compound	system	functional	remark	segregation energy from a substitutional site in bulk Mo (negative if bound) [eV]
Se at the Σ5 symmetric tilt grain boundary with [001] tilt axis and (210) GB plane in bcc Mo	one solute per 0.89 nm² of GB, occupying the most loosely packed Mo site	r²SCAN	this method missed its lab check	-0.68